Calculated properties

β-Si₃N₄(0001) functionalized with NH₂ at 6.0/nm² and NH at 6.0/nm², band of the C-H stretch of CH3 bonded to N (mixed with the symmetric C-H stretch of CH3 bonded to N; the 3rd highest in wavenumber of 3 such; 2 modes per cell) at the reacting site after the step N-H* + Hf(NMe2)4 → N-Hf(NMe2)3* + HNMe2, computational cell 1.5 nm² in area by r2SCAN+rVV10 (remark: such values missed their lab check in r2SCAN+rVV10; the product may have lower forms) → ν̃_harm of the band's lowest-wavenumber component 2880 cm-1, ω_harm (highest mode of the band) 2902 cm-1, harmonic vibrational frequency for an electric field normal to the surface 2880 cm-1, harmonic wavenumber ν̃ probed by an in-plane electric field 2893 cm-1
hydroxylated α-Al2O3(0001), with 15.3 bridging OH per nm², band of the antisymmetric C-H stretch of CH3 bonded to N (the higher in wavenumber of 2 such; 2 modes per cell) at the reacting site after the step O-H* + SiMe2(NMe2)2 → O-SiMe2(NMe2)* + HNMe2, 1.4 nm² cell by r2SCAN+rVV10 (remark: such values missed their lab check in r2SCAN+rVV10; the product may have lower forms) → ν̃_harm of the band's lowest-wavenumber component 3095 cm-1, ω_harm (highest mode of the band) 3115 cm-1
NH₂/H-terminated AlN(10-10) (one NH₂ on each surface Al, one H on each surface N), band of the wag of CH2 bonded to C and N (2 modes per cell) at the reacting site after the step N-H* + Hf(NEtMe)4 → N-Hf(NEtMe)3* + HNEtMe, computational cell 0.9 nm² in area by r2SCAN+rVV10 (remark: noisy force constants; the product may have lower forms) → ν̃_harm of the band's lowest-wavenumber component 1356 cm-1, ω_harm (highest mode of the band) 1362 cm-1
amorphous SiO₂ with a surface OH density of 4.1 nm⁻², band of the Si-H stretch of SiH3 bonded to O (the higher in wavenumber of 2 such; 2 modes per cell) at the reacting site after the step O-H* + SiH3(NiPr2) → O-SiH3* + HNiPr2, computational cell 1.5 nm² in area by r2SCAN+rVV10 (remark: such values missed their lab check in r2SCAN+rVV10; one small patch, and a learned potential made the glass; the product may have lower forms) → ν̃_harm of the band's lowest-wavenumber component 2239 cm-1, ω_harm (highest mode of the band) 2273 cm-1, harmonic vibrational frequency for an electric field normal to the surface 2271 cm-1, harmonic wavenumber ν̃ probed by an in-plane electric field 2240 cm-1
Si (001) (2×1 phase, H-capped elsewhere), band of the symmetric Si-H stretch of SiH3 bonded to Ge (2 modes per cell) at the reacting site after the step Si2H6(g) → SiH3* + SiH3* (at neighbouring atoms of two dimers in one row (bare Ge and bare Ge)), computational cell 2.4 nm² in area by r2SCAN+rVV10 (remark: the product may have lower forms) → ν̃_harm of the band's lowest-wavenumber component 2196 cm-1, ω_harm (highest mode of the band) 2200 cm-1
pristine Co(0001), band of the antisymmetric deformation of CH3 bonded to C (2 modes per cell) at the reacting site after the step EtSH → SEt* + H* (EtSH dissociates at a bond to H), computational cell 0.8 nm² in area by r2SCAN+rVV10 (remark: such values missed their lab check in r2SCAN+rVV10; the product may have lower forms) → ν̃_harm of the band's lowest-wavenumber component 1463 cm-1, ω_harm (highest mode of the band) 1474 cm-1
fluorinated anatase TiO2(001), with 4.7 terminal F per nm², band of the Ti-F stretch of F bonded to Ti (6 modes per cell), 1.3 nm² cell by r2SCAN+rVV10 (remark: such values missed their lab check in r2SCAN+rVV10; the real surface's full reconstruction is left out) → ν̃_harm of the band's lowest-wavenumber component 750 cm-1, ω_harm (highest mode of the band) 813 cm-1
Ge(100)-(2×1), with one OH and one H on each dimer, and every OH on the same side of the row, band of the bend of GeH bonded to three Ge (6 modes per cell) at the reacting site after the step O-H* + HfCl4 → O-HfCl3* + HCl, 1.3 nm² cell by r2SCAN+rVV10 (remark: the product may have lower forms) → ν̃_harm of the band's lowest-wavenumber component 528 cm-1, ω_harm (highest mode of the band) 568 cm-1